When monoclinic Zr3S4Se2 (C2/m, no. 12) is calculated with r2SCAN+rVV10, the hole effective mass (harmonic mean over directions) is 0.578 m_0. We ran HSE06@PBE on the (100) surface of orthorhombic TaNbO5 (Pmn21, no. 31) (9.5 Å film) and found that its electron affinity is 3.2 eV. We ran r2SCAN on a Nb atom occupying a Hf lattice site in a sheet of SnGeHf2O6 (1 in 6) and found that its M_tot per cell is 1 μB and its largest on-site spin moment is 0.654 μB. We ran PBEsol on the (010) surface of ZrPtSi2 (Pmc21) (13.9 Å film) and found that its ⟨d_NN⟩ is 2.532 Å, its vertical distance between the film's topmost and bottommost nuclei is 12.82 Å and its shortest interatomic distance is 2.445 Å. We ran LDA on orthorhombic PbBr2 (Pnma, no. 62) (remark: doubtful) and found that its hole effective mass (harmonic mean over directions) is 0.900 m_0. When the (11-20) surface of hexagonal NiTe (7.9 Å film) is calculated with PBEsol, the surface formation energy is 0.6 J/m². We ran SCAN on orthorhombic RhPtO4 (Cmmm, no. 65) and found that its DOS near E_F (about ±0.4 eV) is 0.502 states/eV per atom. When a Mg atom occupying an In lattice site (site 2 of 2) in trigonal In2GaN3 (P3m1, no. 156) (25% Mg) is calculated with PBEsol+D3(BJ) (remark: doubtful), the M_tot per cell is 0.000 μB and the largest on-site spin moment is 0.000 μB.